Simulation summary

Formula & Symmetry & Case & Method & Mean atomic volume [Å3/atom] \\
\hline
SrLa$_2$TiO$_6$ & No. 12 & - & HSE06 & 14.5 \\
AlGa$_2$PAs$_2$ & No. 119 & +3% [100] uniaxial strain & GFN1-xTB (tight binding) & 23.0 \\